DFT results

formula  space group  theory  result
Na2BiPaO6  R3  r²SCAN  me* (DOS) 2.6 mₑ; CB effective density of states at room temperature 1e+20 per cm³; ΔE to next CB 1.43 eV; hole effective mass mh* 1.1 mₑ; hole DOS effective mass 3.3 mₑ; effective valence band density of states (300 K) 1.5e+20 per cm³
BaNdAuSe2S  Cmcm  r²SCAN+rVV10  me* (DOS) 0.80 mₑ; CB effective density of states at room temperature 1.8e+19 per cm³; ΔE to next CB 0.20 eV; hole effective mass mh* 0.54 mₑ; hole DOS effective mass 0.61 mₑ; effective valence band density of states (300 K) 1.2e+19 per cm³
triclinic BaNbO6SrY  P-1  r²SCAN  me* (DOS) 2.1 mₑ; CB effective density of states at room temperature 7.7e+19 per cm³; ΔE to next CB 0.01 eV; hole effective mass mh* 4.5 mₑ; hole DOS effective mass 11 mₑ; effective valence band density of states (300 K) 8.7e+20 per cm³
rhombohedral SSr2Te  R-3m  r²SCAN+rVV10  me* (DOS) 0.98 mₑ; CB effective density of states at room temperature 2.4e+19 per cm³; ΔE to next CB 2.30 eV; hole effective mass mh* 0.74 mₑ; hole DOS effective mass 1.2 mₑ; effective valence band density of states (300 K) 3.4e+19 per cm³
trigonal Cs3F9NpRb2  P-3m1  r²SCAN  me* (DOS) 21 mₑ; CB effective density of states at room temperature 2.3e+21 per cm³; splitting between the lowest CB and the next like-spin CB 0.22 eV; hole DOS effective mass 34 mₑ; effective valence band density of states (300 K) 5e+21 per cm³; ΔE to next VB (same spin) 0.00 eV
triclinic AgO3Rb3  P-1  r²SCAN  me* (DOS) 19 mₑ; CB effective density of states at room temperature 2.1e+21 per cm³; ΔE to next CB 0.44 eV; hole effective mass mh* 12 mₑ; hole DOS effective mass 14 mₑ; effective valence band density of states (300 K) 1.3e+21 per cm³
monoclinic Na3SbTb2Te6  C2/m  r²SCAN+rVV10  me* (DOS) 2.2 mₑ; CB effective density of states at room temperature 8.4e+19 per cm³; ΔE to next CB 0.04 eV; hole effective mass mh* 0.98 mₑ; hole DOS effective mass 3.3 mₑ; effective valence band density of states (300 K) 1.5e+20 per cm³
triclinic C10H23NOZn  P-1  r²SCAN+rVV10  me* (DOS) 1.6 mₑ; CB effective density of states at room temperature 4.9e+19 per cm³; ΔE to next CB 0.35 eV; hole effective mass mh* 9.8 mₑ; hole DOS effective mass 8.6 mₑ; effective valence band density of states (300 K) 6.3e+20 per cm³
trigonal BaH8Na2Ni  P-3m1  r²SCAN  me* (DOS) 1.2 mₑ; CB effective density of states at room temperature 3.4e+19 per cm³; ΔE to next CB 1.51 eV; hole effective mass mh* 0.73 mₑ; hole DOS effective mass 1.1 mₑ; effective valence band density of states (300 K) 2.8e+19 per cm³
TiTa3O6  R-3  r²SCAN+U  me* (DOS) 8.6 mₑ; CB effective density of states at room temperature 6.3e+20 per cm³; ΔE to next CB 0.24 eV; hole effective mass mh* 2.9 mₑ; hole DOS effective mass 4.6 mₑ; effective valence band density of states (300 K) 2.5e+20 per cm³
LiYMo3O8  P3m1  r²SCAN+U  me* (DOS) 6.0 mₑ; CB effective density of states at room temperature 3.7e+20 per cm³; splitting between the lowest CB and the next like-spin CB 0.19 eV; hole effective mass mh* 5.8 mₑ; hole DOS effective mass 6.5 mₑ; effective valence band density of states (300 K) 4.2e+20 per cm³
Rb2Sc4O7  P-31m  r²SCAN  me* (DOS) 3.3 mₑ; CB effective density of states at room temperature 1.5e+20 per cm³; ΔE to next CB 0.25 eV; hole effective mass mh* 3.2 mₑ; hole DOS effective mass 7.7 mₑ; effective valence band density of states (300 K) 5.4e+20 per cm³
GdPtSb  F-43m  r²SCAN  me* (DOS) 0.051 mₑ; CB effective density of states at room temperature 2.9e+17 per cm³; splitting between the lowest CB and the next like-spin CB 0.60 eV; hole effective mass mh* 0.26 mₑ; hole DOS effective mass 0.70 mₑ; effective valence band density of states (300 K) 1.5e+19 per cm³
tetragonal Cl6Cs2CuHg  I4/mmm  r²SCAN+rVV10  me* (DOS) 4.7 mₑ; CB effective density of states at room temperature 2.5e+20 per cm³; splitting between the lowest CB and the next like-spin CB 1.53 eV; hole effective mass mh* 2.3 mₑ; hole DOS effective mass 3.4 mₑ; effective valence band density of states (300 K) 1.6e+20 per cm³
tetragonal CoMg14O16Zn  P4/mmm  r²SCAN+U  me* (DOS) 22 mₑ; CB effective density of states at room temperature 2.5e+21 per cm³; splitting between the lowest CB and the next like-spin CB 0.75 eV; hole effective mass mh* 13 mₑ; hole DOS effective mass 11 mₑ; effective valence band density of states (300 K) 9.4e+20 per cm³
monoclinic AgGeLaTe3  P21/m  r²SCAN+rVV10  me* (DOS) 0.87 mₑ; CB effective density of states at room temperature 2e+19 per cm³; ΔE to next CB 0.00 eV; hole effective mass mh* 0.57 mₑ; hole DOS effective mass 0.81 mₑ; effective valence band density of states (300 K) 1.8e+19 per cm³
trigonal GeInO3  P-31m  r²SCAN  me* (DOS) 0.26 mₑ; CB effective density of states at room temperature 3.4e+18 per cm³; ΔE to next CB 3.86 eV; hole effective mass mh* 0.91 mₑ; hole DOS effective mass 1.8 mₑ; effective valence band density of states (300 K) 6.1e+19 per cm³
trigonal Au3FrSe2  P-3m1  r²SCAN+rVV10  me* (DOS) 0.66 mₑ; CB effective density of states at room temperature 1.3e+19 per cm³; ΔE to next CB 0.83 eV; hole effective mass mh* 0.70 mₑ; hole DOS effective mass 1.3 mₑ; effective valence band density of states (300 K) 3.6e+19 per cm³
LiCu3HfS4  P-43m  r²SCAN  me* (DOS) 0.67 mₑ; CB effective density of states at room temperature 1.4e+19 per cm³; ΔE to next CB 0.23 eV; hole effective mass mh* 1.4 mₑ; hole DOS effective mass 5.2 mₑ; effective valence band density of states (300 K) 3e+20 per cm³
BaSrZnSe3  Pnma  r²SCAN+rVV10  me* (DOS) 0.54 mₑ; CB effective density of states at room temperature 1e+19 per cm³; ΔE to next CB 0.01 eV; hole effective mass mh* 1.1 mₑ; hole DOS effective mass 1.6 mₑ; effective valence band density of states (300 K) 5e+19 per cm³
trigonal MoSSe  P-3m1  r²SCAN+rVV10  me* (DOS) 2.6 mₑ; CB effective density of states at room temperature 1.1e+20 per cm³; ΔE to next CB 0.02 eV; hole effective mass mh* 1.1 mₑ; hole DOS effective mass 1.1 mₑ; effective valence band density of states (300 K) 2.8e+19 per cm³
monoclinic BCsSe2  C2/c  r²SCAN+rVV10  me* (DOS) 1.4 mₑ; CB effective density of states at room temperature 4.4e+19 per cm³; ΔE to next CB 0.63 eV; hole effective mass mh* 1.4 mₑ; hole DOS effective mass 3.1 mₑ; effective valence band density of states (300 K) 1.4e+20 per cm³
cubic Ge2In2O7  Fd-3m  r²SCAN  me* (DOS) 0.23 mₑ; CB effective density of states at room temperature 2.7e+18 per cm³; ΔE to next CB 3.25 eV; hole effective mass mh* 4.0 mₑ; hole DOS effective mass 14 mₑ; effective valence band density of states (300 K) 1.3e+21 per cm³
cubic Cl6Cs2SnZn  Fm-3m  r²SCAN+rVV10  me* (DOS) 0.83 mₑ; CB effective density of states at room temperature 1.9e+19 per cm³; ΔE to next CB 2.27 eV; hole effective mass mh* 0.65 mₑ; hole DOS effective mass 2.4 mₑ; effective valence band density of states (300 K) 9.3e+19 per cm³
tetragonal CdCrO8Pa2  I-4  r²SCAN  me* (DOS) 7.7 mₑ; CB effective density of states at room temperature 5.4e+20 per cm³; splitting between the lowest CB and the next like-spin CB 0.00 eV; energy distance to the bottom of the conduction band of opposite spin 0.41 eV; hole effective mass mh* 5.7 mₑ; hole DOS effective mass 6.9 mₑ
Tl2BaI4  Cmmm  r²SCAN+rVV10  me* (DOS) 0.38 mₑ; CB effective density of states at room temperature 5.9e+18 per cm³; ΔE to next CB 0.62 eV; hole effective mass mh* 0.41 mₑ; hole DOS effective mass 0.40 mₑ; effective valence band density of states (300 K) 6.2e+18 per cm³
trigonal GeSe3Sn2  P3m1  r²SCAN+rVV10  me* (DOS) 0.85 mₑ; CB effective density of states at room temperature 2e+19 per cm³; ΔE to next CB 0.83 eV; hole effective mass mh* 0.20 mₑ; hole DOS effective mass 0.93 mₑ; effective valence band density of states (300 K) 2.2e+19 per cm³
Tm3GaO6  Cmc21  r²SCAN  me* (DOS) 0.44 mₑ; CB effective density of states at room temperature 7.2e+18 per cm³; ΔE to next CB 1.14 eV; hole effective mass mh* 2.1 mₑ; hole DOS effective mass 4.4 mₑ; effective valence band density of states (300 K) 2.4e+20 per cm³
orthorhombic Ba3O4Sr  Cmmm  r²SCAN  me* (DOS) 0.65 mₑ; CB effective density of states at room temperature 1.3e+19 per cm³; ΔE to next CB 0.08 eV; hole effective mass mh* 1.0 mₑ; hole DOS effective mass 3.3 mₑ; effective valence band density of states (300 K) 1.5e+20 per cm³
rhombohedral BCl2O3RbZn2  R32  r²SCAN  me* (DOS) 0.50 mₑ; CB effective density of states at room temperature 8.8e+18 per cm³; ΔE to next CB 2.43 eV; hole effective mass mh* 2.2 mₑ; hole DOS effective mass 5.7 mₑ; effective valence band density of states (300 K) 3.4e+20 per cm³
trigonal Cd2Cl6Sr  P-31m  r²SCAN+rVV10  me* (DOS) 0.42 mₑ; CB effective density of states at room temperature 6.8e+18 per cm³; ΔE to next CB 1.05 eV; hole effective mass mh* 3.4 mₑ; hole DOS effective mass 5.2 mₑ; effective valence band density of states (300 K) 3e+20 per cm³
tetragonal CsSi  I41/acd  r²SCAN  me* (DOS) 1.1 mₑ; CB effective density of states at room temperature 3e+19 per cm³; ΔE to next CB 0.00 eV; hole effective mass mh* 2.3 mₑ; hole DOS effective mass 1.9 mₑ; effective valence band density of states (300 K) 6.5e+19 per cm³